Calculated properties

adsorbed Ti(CH2)(CH3) on Si/Ti-terminated Ti5Si3(0001); rev-vdW-DF2 (remark: the program warned about an electronic state; some starts fell apart, so it may be short-lived); shortest Ti-Ti bond length at the adsorbate/surface interface: 2.54 Å; shortest Ti-Si distance (adsorbate Ti, surface Si): 2.55 Å; shortest C-Si distance (adsorbate C, surface Si): 1.96 Å; shortest C-Ti distance (adsorbate C, surface Ti): 2.21 Å; shortest H-Ti distance (adsorbate H, surface Ti): 1.98 Å; longest intra-adsorbate Ti-C bond length: 2.33 Å